At the TASK level, interstitial O near the Si(110)/SiO2 interface (4.8 Å from interface 1 in a-SiO2, bonded to 2 Si for q = 0 and to 2 Si for q = -2) (remark: one site in one model; shallow levels aren't counted; the defect moves or rebonds away from this site; its depth differs with its charge) shows a stable charge state throughout the Si band gap of -2 e. According to HISS, an O vacancy near the interface of HfO2/SiO2 on Si(001) (model 2) (1.6 Å on the a-SiO2 side of interface 3, the second one between SiO2 and HfO2, at a site bonded to 1 Hf + 2 Si) (remark: one site in one model; shallow levels aren't counted) has a stable charge state throughout the Si band gap of 0.00 e.